{"compound": "uncovered (111) face of In2O3 in its bixbyite form", "system": "surface In atom (bonded to 5 O, and to F of the adsorbate; 0.9 Å below the adsorbate-free surface's top heavy atom; one of 2 alike) beside reacted SiF4 (split into F3Si (on O) and F (on In)), θ = 0.56 nm⁻²", "method": "HSE06 ΔSCF on r²SCAN+rVV10 geometries", "remark": "its lab check passed, but had no case like this; other products may be lower", "core-level In 3d5/2 binding-energy shift (relative to the substrate's own line) [eV]": 0.31}